With r2SCAN, we obtain for Mg5CdO6 [P-3m1] a D_calc of 4.60 g/cm^3, an energy relative to the most stable decomposition products of 34 meV atom⁻¹ and an E_coh of 4.88 eV/atom.
Calculations on Pd3Zn5 [P4/mmm] with r2SCAN yield an E_f of -0.44 eV/atom.
Calculations on CaBiTaO₅ [P2₁/c] with r2SCANh (remark: without LO-TO splitting) yield a highest phonon wavenumber at q = 0 (without LO–TO splitting) of 865 1/cm.
Calculations on LiNiMnO₄ [Imma] with Boltzmann equation in r2SCAN+U yield a relative contribution of phonon coherences to the lattice thermal conductivity at 300 K (BTE, r2SCAN+U) of 1.80 % and a mean fractional phonon linewidth ⟨Γ/ω⟩ at T = 300 K from r²SCAN+U of 0.8 %.
Calculations on Tm3Sc2Al3O12 [Ia-3d] (temperature: 300, grain: 20) with PBEsol yield a maximum directional κ_lat at T = 300 K from the phonon BTE with PBEsol force constants of 3.99 W/(m·K), an average κL at 300 K without isotope scattering (PBEsol, phonon BTE) of 4.04 W/(m·K), a 4ph share of the total scattering rate of heat-carrying phonons in a PBEsol phonon BTE calculation at 300 K of 4.2 %, a thermal-conductivity-weighted median phonon mean free path Λ50 at 300 K (Boltzmann transport, PBEsol) of 87.6 nm, a lattice thermal conductivity along the a axis at 300 K from the Boltzmann transport equation with the PBEsol functional of 3.99 W/(m·K) and a lattice thermal conductivity along the b axis at 300 K from the Boltzmann transport equation with PBEsol of 3.99 W/(m·K).
With r2SCAN+rVV10, we obtain for orthorhombic PdS₂ a highest directional κL at 300 K (r2SCAN+vdW) of 34.4 W/(m·K).
Calculations on the (221) Li₆Au surface [Cmcm] with r2SCAN yield an electron work function of 2.98 eV.
With r2SCAN+U, we obtain for rhodochrosite (MnCO₃) [R3̄c] a rigidity modulus of 47 GPa and a Young's modulus of 124 GPa.
Calculations on Si5Se6 [R-3m] with r2SCAN+D4 yield a D_calc of 4.48 g/cm^3, an energy relative to the most stable decomposition products of 373 meV atom⁻¹ and a DOS(EF) of 0.25 per eV per atom.
Calculations on Y₂Pt₃Ge₅ [Cmc2₁] with r2SCAN yield a maximum phonon frequency ω_max at the Gamma point (no NAC) of 243 1/cm, a frequency of the lowest-lying optical mode of 52 1/cm and a ν(Y) for oscillation in unison with its own images of 144.4 1/cm.
Calculations on Mo2CrB2 [P4/mbm] with r2SCAN yield an E_f of -0.43 eV/atom.
Calculations on Bi₁₀Se₃ [R3̄m] with r2SCAN+D4 yield a mean atomic volume of 33.2 Å³/atom.
Calculations on MnNi₆Zn [P4/mmm] with r2SCAN yield a mean atomic volume of 11.1 Å³/atom.
With Boltzmann equation in the hybrid HSE06, we obtain for BaMo₂O₄(PO₄)₂ [P2₁/c] (temperature: 300) a HSE06-BTE ⟨κl⟩ at 300 K of 2.03 W/(m·K), a phonon thermal conductivity κph in the direction where it is lowest, from the Boltzmann equation with HSE06 at 300 K of 1.50 W/(m·K), a highest-to-lowest directional ratio of lattice thermal conductivity κl at 300 K obtained by solving the BTE with HSE06 of 2.04, an average phonon linewidth as a percentage of frequency at 300 K from a BTE calculation at the HSE06 level of 2.06 % and an off-diagonal fraction κOD/κL at 300 K from phonon Boltzmann transport at the HSE06 level of 15.88 %.
With r2SCAN+rVV10, we obtain for Y₂O₂Se [P3̄m1] a mean atomic volume of 17.1 Å³/atom.
Calculations on CaTeO3 [P21] with a fit to the RPA's screening (on r2SCAN's bands) yield an inverse screening length μ of 1.31 Å⁻¹.